Computed values

According to transition-state theory on RPBE, one molybdenum adatom on a 1×1 commensurate ruthenium overlayer two atomic layers thick on Cu(111) (remark: not checked against measurements; the adatom is partly embedded, or the surface buckles under it; probably depends on the cell's size; the added element's arrangement is assumed; the prefactor is assumed, and may be tenfold off) has a surface exchange rate per path for the adatom at 25 °C of 3e-10 s⁻¹, a surface exchange rate per path for the adatom at 100 °C of 1.2e-05 s⁻¹, a surface exchange rate per path for the adatom at 250 °C of 2.1 s⁻¹ and a surface exchange rate per path for the adatom at 400 °C of 1800 s⁻¹.